Simulation summary

Task: estimate the PBE result for a (11-20)-oriented CuInSe2 surface (space group P3m1) (8.1 Å thick film).
Answer: EA 4.35 eV
Experiment gives CuInSe2 (chalcopyrite, I-42d) an electron affinity of 4.48 eV.

Task: estimate the PBE result for Cu3Ga (space group P6_3/mmc).
Answer: average volume per atom 12.6 Å^3/atom

Task: estimate the PBE result for TiPtSi2 (space group Pmn21).
Answer: average volume per atom 14.7 Å^3/atom

Task: estimate the PBEsol result for a Ni substitutional on Fe (12-fold site) in Fe2As (space group P4/nmm) (1/16 substitution).
Answer: lattice parameter a 3.548 Å, length of lattice vector c 5.812 Å, mean distance between the dopant and its 12 nearest neighbours 2.502 Å and change in average atomic volume -0.730 %